Computed values

Formula; Symmetry; Theory; Interband ε2 (0.5 eV); Interband ε2 (0.75 eV); Interband ε2 (1 eV); Interband ε2 (1.25 eV); Interband ε2 (1.5 eV); Interband ε2 (2 eV)
Pd-Pt-In compound PdPtIn; C2/m; r2SCAN meta-GGA; 34; 29; 25; 24; 23; 20